Simulation summary

Ag<sub>2</sub>In<sub>4</sub>Ni<sub>2</sub>BiSb<sub>3</sub> (C2, #5)
functional: HSE
ΔE<sub>f</sub>: 0.05 eV atom⁻¹

Ag7Si (Fm-3m)
functional: vdW-DF-cx
ΔE<sub>f</sub>: 0.06 eV atom⁻¹

CaCuGaAl<sub>2</sub> intermetallic (I4mm, #107)
functional: HSE
ΔE<sub>f</sub>: -0.39 eV atom⁻¹

AgAuIn<sub>2</sub> intermetallic (Amm2, #38)
functional: GGA-PBEsol
remark: doubtful
Fermi-surface average of v<sub>F</sub>: 11.42 10⁵ m/s

high-pressure clinoenstatite (MgSiO<sub>3</sub>), -2.25% biaxial strain in the (001) plane, other dimensions held
functional: AM05
E<sub>strained</sub> − E<sub>unstrained</sub>: 10.01 meV per atom
average in-plane normal stress (+ tensile, − compressive): -6.914 GPa

CoSn<sub>2</sub> intermetallic (Fm-3m, #225), -0.5% biaxial strain in the (001) plane
functional: r²SCAN
remark: without LO-TO splitting
top zone-centre optical mode: 188 1/cm

HgZn4SeTe4 (Cm), +1.5% biaxial strain in the (001) plane, other dimensions held
functional: HSE
remark: without LO-TO splitting
top zone-centre optical mode: 196 1/cm

barium strontium chloride Ba<sub>2</sub>SrCl<sub>6</sub> (P-62m, #189), +1.5% shear strain between [1-100] and [0001]
functional: LDA
theoretical lowest direct bandgap: 4.196 eV

SnC<sub>6</sub>Si (P3m1, #156)
functional: r²SCAN
theoretical density: 4.854 g/cm^3
mean NN distance: 1.619 angstrom
cell length a: 2.929 angstrom
cell parameter along the c axis: 10.08 angstrom
average distance from the C site to its 4 nearest neighbors: 1.753 angstrom

scandium tantalum oxide ScTaO<sub>4</sub> (P2<sub>1</sub>/c, #14)
functional: r²SCAN
effective mass of electrons: 0.68 mₑ

MgPtPd<sub>2</sub> intermetallic (P4/mmm, #123), +2% biaxial strain in the (001) plane, other dimensions held
functional: vdW-DF-cx
remark: without LO-TO splitting
top zone-centre optical mode: 265 1/cm

Pd2AuSn (Fm-3m)
functional: r²SCAN
cell volume per atom: 16.8 Å3/atom

CdCN<sub>2</sub> (R-3m, #166), +1% biaxial strain in the (0001) plane
functional: PET-MAD-S 1.6 (machine-learned potential)
E<sub>strained</sub> − E<sub>unstrained</sub>: 1.028 meV per atom
average in-plane normal stress (+ tensile, − compressive): 1.234 GPa

silver zinc gallium selenide AgZn<sub>2</sub>GaSe<sub>4</sub> (I-42m, #121), +1.2% uniaxial strain along [110]
functional: Hartree-Fock
remark: without LO-TO splitting
top zone-centre optical mode: 250 1/cm

titanium copper germanide Ti<sub>2</sub>CuGe (P4/mmm, #123), +1% biaxial strain in the (001) plane
functional: HSEsol
remark: without LO-TO splitting
top zone-centre optical mode: 340 1/cm

Sc<sub>2</sub>Ag<sub>3</sub> intermetallic (I4/mmm, #139)
functional: r²SCAN
remark: without LO-TO splitting
top zone-centre optical mode: 225 1/cm